At the r²SCAN level, CsPt₉AgGeSb₂ [Amm2] shows a bulk modulus K of 79 GPa. According to r2SCAN+rVV10, Ca₂HfSnN₄ [R3̄m] has a net spin moment of 0.00 μ_B/atom.